parallel-plate capacitor of wurtzite-type AlN(0001) with both Pt(111) plates grounded, 8 cation planes thick, fcc Pt strained to fit the film, abrupt single-domain model, with 1/3 N removed for each outermost cation at its top interface, polarized toward the top interface, at the interface that the polarization points away from | r2SCAN+rVV10 (remark: not checked against measurements; an electrode reconstructed) | distance from the film's outermost cations to the electrode's first plane: 2.62 Å | buckling of the electrode's first plane: 0.34 Å | Bader charge of the nearer half of the electrode: 1.04 e/nm² | mean Bader charge of the film's outermost N: -1.96 e | greatest height of the film's N beyond its outermost cations: 0.50 Å
a shorted capacitor of wurtzite Al0.86B0.14N (0001) between Ti-ended TiN(111) electrodes, 8 cation planes thick, ordered alloy with zigzag chains of the rarer cation, rock-salt TiN strained to fit the film, single domain, at the interface that the polarization points away from | r2SCAN+rVV10 (remark: not checked against measurements; an interface reacted) | distance from the film's outermost cations to the electrode's first plane: 2.52 Å | buckling of the electrode's first plane: 0.18 Å | Bader charge of the nearer half of the electrode: 6.31 e/nm² | mean Bader charge of the film's outermost N: -2.29 e | greatest height of the film's N beyond its outermost cations: 1.08 Å
short-circuited TiN(111)/wz-Al0.67Sc0.33N(0001)/TiN(111) heterostructure with each electrode terminated by its Ti plane, 8 cation planes thick, ordered alloy with zigzag chains of the rarer cation, rock-salt TiN strained to fit the film, single domain, with Y in place of all the outermost cations at its top interface, polarized away from the top interface, at the interface that the polarization points toward | r2SCAN+rVV10 (remark: not checked against measurements; the electrode is strained by up to 5.6%) | distance from the film's outermost cations to the electrode's first plane: 2.61 Å | buckling of the electrode's first plane: 0.20 Å | Bader charge of the nearer half of the electrode: -0.10 e/nm² | mean Bader charge of the film's outermost N: -2.23 e | greatest height of the film's N beyond its outermost cations: -0.54 Å
a shorted capacitor of wurtzite AlN (0001) between Ni(001) electrodes, 8 cation planes thick, fcc Ni strained to fit the film, abrupt single-domain model, at the interface that the polarization points toward | r2SCAN+rVV10 (remark: not checked against measurements; the electrode is strained by up to 5.8%) | distance from the film's outermost cations to the electrode's first plane: 2.27 Å | buckling of the electrode's first plane: 0.20 Å | Bader charge of the nearer half of the electrode: -5.77 e/nm² | mean magnetic moment in the electrode's first plane: 0.57 μB | mean Bader charge of the film's outermost N: -2.37 e | greatest height of the film's N beyond its outermost cations: -0.61 Å
a shorted capacitor of wurtzite AlN (0001) between Ti-ended TiN(111) electrodes, 8 cation planes thick, rock-salt TiN strained to fit the film, abrupt single-domain model, with 1/3 N added for each outermost cation at its top interface, polarized toward the top interface, at the interface that the polarization points toward | r2SCAN+rVV10 (remark: not checked against measurements) | distance from the film's outermost cations to the electrode's first plane: 2.81 Å | buckling of the electrode's first plane: 0.00 Å | Bader charge of the nearer half of the electrode: 6.90 e/nm² | mean Bader charge of the film's outermost N: -2.26 e | greatest height of the film's N beyond its outermost cations: 1.73 Å
short-circuited Cr(001)/BaTiO3(001)/Cr(001) capacitor with a tetragonal P4mm film, 17 cation planes thick, ending in BaO, bcc Cr strained to fit the film, started as one domain, polarity named as it started, at the interface that the polarization points toward | r2SCAN+rVV10 (remark: not checked against measurements; the film split into two opposed domains, so its polarization and field are only means) | distance from the film's outermost cations to the electrode's first plane: 2.55 Å | buckling of the electrode's first plane: 0.40 Å | Bader charge of the nearer half of the electrode: 2.10 e/nm² | mean Bader charge of the film's outermost O: -1.25 e | greatest height of the film's O beyond its outermost cations: 0.60 Å
shorted metal-ferroelectric-metal structure of Pca2_1 Hf0.5Zr0.5O2(001) with W(110) as top and bottom electrodes, 8 cation planes thick, ordered alloy, bcc W strained to fit the film, single domain, polarization counted from cubic fluorite, with Sn in place of all the outermost cations at its top interface, polarized toward the top interface, at the interface that the polarization points toward | r2SCAN+rVV10 (remark: not checked against measurements; an interface reacted; the film reconstructed here) | distance from the film's outermost cations to the electrode's first plane: 2.76 Å | buckling of the electrode's first plane: 0.29 Å | Bader charge of the nearer half of the electrode: 6.30 e/nm² | mean Bader charge of the film's outermost O: -1.16 e | greatest height of the film's O beyond its outermost cations: 1.54 Å
a shorted capacitor of polar (Pca21) HfO2 (001) between Ti-ended TiN(111) electrodes, 8 cation planes thick, rock-salt TiN strained to fit the film, abrupt single-domain model, polarization counted from cubic fluorite, with 1/2 O added for each outermost cation at its top interface, polarized toward the top interface, at the interface that the polarization points away from | r2SCAN+rVV10 (remark: not checked against measurements) | distance from the film's outermost cations to the electrode's first plane: 2.77 Å | buckling of the electrode's first plane: 0.14 Å | Bader charge of the nearer half of the electrode: 6.31 e/nm² | mean Bader charge of the film's outermost O: -1.40 e | greatest height of the film's O beyond its outermost cations: 1.65 Å